Computed values

Crystal & Symmetry & Method & Result \\
\hline
ZnGeP₂O₈ & C2/m, #12 & HSE06 & average volume per atom 11.0 Å³ per atom \\
AuRb₂Br & Fm3̄m, #225 & r2SCAN+rVV10 & compression modulus 19 GPa \\
Na2S & P63/mmc & DD-RSH-CAM & computed E_g^dir − E_g (DD-RSH-CAM) 0.00 eV \\
Tc₄WN₃ & P6̄m2, #187 & r2SCAN & average volume per atom 10.9 Å³ per atom \\
AlBeCsP₂ & I4̄m2, #119 & r2SCAN & average volume per atom 22.6 Å³ per atom \\
HfYbF₆ & Fm3̄m, #225 & r2SCAN & average volume per atom 19.8 Å³ per atom \\
Ba2Sc2O5 & Pbam & r2SCAN & formation energy -3.42 eV/atom \\
Mn₂CdCl₆ & Pnnm, #58 & r2SCAN+U & calculated density 3.42 g cm⁻³; signed distance to the hull of all other phases (positive above) 19 meV atom⁻¹ \\
FeCoCa₂O₆ & R3̄, #148 & r2SCAN+U & total magnetic moment per atom 0.70 μ_B/atom \\
CsFe2As2 & I4/mmm & r2SCAN & shear modulus 25 GPa; E-modulus 61 GPa \\
BAsO₃ & R3, #146 & PBE & calculated density 2.83 g cm⁻³; signed distance to the hull of all other phases (positive above) 50 meV atom⁻¹; atomisation energy per atom 5.45 eV/atom \\
Ag₂CsAs & I4₁/amd, #141 & r2SCAN & formation energy -0.22 eV/atom \\